First-principles data

crystal & system & functional & remark & ¹¹⁵In NMR quadrupolar coupling parameter C_Q [MHz] \\
\hline
a-In-Ga-O (cation ratio In:Ga = 3:1) & In atom (bonded to 6 O; 3.92 Å from the defect) at an O vacancy holding one H (charge +1; as H on metal; the missing O was bonded to 3 In and 1 Ga; nearest metals In at 2.0 Å, In at 2.1 Å, Ga at 2.1 Å, In at 2.7 Å and Ga at 3.7 Å) & HSE06 on r²SCAN geometries & such values missed their lab check, which had only other elements; a learned potential made the glass; the sign means little, as η is near 1 & -184 \\